Computed values

ωB97M-V/SMD//B3LYP-D4 gives the aqueous cleavage of the Ge-Ge bond of GeH2(GeH3)-GeH3 (a cluster model of germanium) by HF (1 further explicit water, etchant at 1 mol/L, direct path with no adduct) (remark: this method missed its lab check; ωB97M-V's barriers for Ge and SiGe are far above those from measured etch rates) a ΔG‡ component at 25 °C from the electronic energy in vacuum of 217.4 kJ mol⁻¹, an implicit-solvent correction to the activation free energy at 25 °C of -46.2 kJ mol⁻¹, a ΔZPVE term in ΔG‡ (25 °C) of -8.2 kJ mol⁻¹, a ΔH‡_thermal (25 °C, excl. ZPE) of 2.8 kJ mol⁻¹ and a −TΔS contribution to ΔG‡ at 25 °C of 35.3 kJ mol⁻¹. r²SCAN predicts that interstitial H in amorphous In-Ti oxide (In:Ti = 5:1) (155-atom sample no. 5) (remark: a learned potential made the glass; the activation energy is too high, to judge by measurements on In-Ga-Zn oxides) has a minimax barrier for long-range diffusion starting at the lowest-energy site, charge state +1 of 1.32 eV. HSE06 on r2SCAN geometries predicts that a Ga atom (neighbours O at 1.78, 1.83 and 1.87 Å; nearest metal Ga at 3.00 Å; 1.4 Å from the defect) with the most spin in its sphere at an O vacancy with one H 3.9 Å away (charge 0; as H on metal; the missing O was bonded to 1 In and 2 Ga; the metals nearest to the vacant site are Ga at 1.4 Å, In at 2.2 Å, In at 2.5 Å, In at 2.6 Å and In at 3.6 Å) in indium gallium oxide (amorphous, 3 In per 1 Ga) (remark: not checked against measurements; a learned potential made the glass; this method's Ga and In couplings were 30 to 70% too small in two measured radicals; the isotropic part lacks core polarization; this form is never the stable one in HSE06) has a Ga-69 isotropic HFCC of 1127 MHz, a principal value of A(⁶⁹Ga) with the smallest magnitude of 1060 MHz, a gallium-69 principal hyperfine parameter A of intermediate magnitude of 1064 MHz and a ⁶⁹Ga hyperfine tensor eigenvalue of greatest magnitude of 1257 MHz. r2SCAN+rVV10//rev-vdW-DF2 predicts that C2 on Rh(100) (remark: the same calculation in rev-vdW-DF2 missed its lab check) has an E_f (vs. CH₄(g), H₂(g)) of 3.27 eV. r2SCAN ΔSCF on r2SCAN+rVV10 geometries gives an N atom (in C2H7Cl2HfN2; bonded to H, N and Hf) of the adsorbed product of the step O-HfCl3* + Me2NNH2 → O-HfCl2(NHNMe2)* + HCl (earlier: HfCl4 binds at O-H and loses Cl as HCl) on α-cristobalite SiO2(101) with 4.9 single silanols per nm² (coverage 0.61 per nm²) (remark: its lab check passed, but had no case like this; the product may have lower forms) a N 1s core-level binding energy (CLBE, from the surface's pre-adsorption vacuum level, aligned to one measured peak) of 404.06 eV. PBEsol at r2SCAN's lattice predicts that Al incorporated on the Ga sublattice complexed with Si incorporated on the Ga sublattice in GaN (charge +1, Cs symmetry, local vibrational mode: the highest of 9 found about its light atoms, mainly a stretch of N-Si) (remark: further local modes may be missing; may lie within the host's longitudinal optical band) has a harmonic vibrational frequency of 759 1/cm. r²SCAN predicts that Nb incorporated on the Ti sublattice in AlTiN₂ (I4₁/amd) (an ordered alloy) (remark: not checked against measurements) has a dissolution energy of Nb with elemental bulk Nb and Ti as reference states of 1.79 eV. HSE06 gives Be incorporated on the Si sublattice complexed with Ti incorporated on the Si sublattice in 4H-SiC (4H polytype, charge 0, spin 1, on the hexagonal site of Si and the quasi-cubic site of Si, about Cs symmetry, nucleus: Ti with 4 C at 1.99 to 2.06 Å, part of the defect, 4.33 Å from the atom with the most spin) (remark: not checked against measurements) a nuclear quadrupole coupling constant CQ of ⁴⁷Ti of 14.8 MHz and an asymmetry of the EFG tensor of 0.62.